Calculated properties

Formula  Symmetry  Case  Method  Result
Nb3 W1  Fm-3m, #225  Mo(W) defect, sublattice concentration 1/8  SevenNet-l3i5 (machine-learned potential)  substitution energy E_sub 0.03 eV
K1 Mg1 N2 Sc1  P-4m2, #115  neutral v(Mg) defect, supercell size: 40 atoms  r2SCAN meta-GGA  calculated largest energy gap near the Fermi level 1.496 eV; calculated ε(lowest unoccupied) − ε(highest occupied) 0.000 eV
Cd2Zn4S3Se3  Cm  -  MACE-MPA-0 (machine-learned potential)  elastic-constant Debye temperature TD 249.7 K
In1 N6 Sc2 Y3  Pmm2, #25  neutral N(i) defect, 24-site supercell, all Δμ = 0 relative to the elemental phases  PET-OMAD-S (machine-learned potential)  defect formation enthalpy ΔHf 1.74 eV
Al4GeSiS10  Pmn21  neutral S vacancy (site 5 of 8), 32-atom cell  GGA-PBE  avg. 1NN radial relaxation around the defect (+ outward, − inward) -0.087 Å; maximum displacement of a host atom from its unrelaxed position 0.495 Å
pyrochlore La2Hf2O7  Fd-3m  -  MACE-MPA-0 (machine-learned potential)  atomic volume 14.3 A^3/atom
Ge2N2O  Cmc21  (010) surface, 11.6 Å film  PBE0@PBE  conduction band minimum below the vacuum level 3.90 eV
ordered Sc0.875Al0.125N  Cmmm, #65  neutral Al(Sc) defect (site 3 of 3), supercell size: 32 atoms  DFT-LDA  avg. 1NN radial relaxation around the defect (+ outward, − inward) -0.068 Å; maximum displacement of a host atom from its unrelaxed position 0.090 Å
PbSi5C6  P31m  (10-10) surface, 14.4 Å film  HSE06@PBE  conduction band minimum below the vacuum level 3.99 eV
L12 PdNi3  Pm-3m, #221  -  GGA-PBEsol  DOS within ~0.4 eV of EF 1.510 states/eV per atom; spin polarization near EF -62.46 %; largest atomic spin magnetic moment 0.741 Bohr magnetons
HfWO5  Pmma  Nb substituting for W, 1 in 4  GGA-PBEsol  lattice constant a 7.398 Å; unit cell dimension b 3.838 Å; c-axis length 6.240 Å; average nearest-neighbor distance at the 6-coordinate dopant site 1.963 Å; atomic volume change ΔΩ/Ω0 1.295 %
Li1 Sb1 Se2  -  Cl(Se) defect (6-fold site) in a sheet, sublattice concentration 1/16  PET-MAD-S 1.6 (machine-learned potential)  substitution energy E_sub -0.80 eV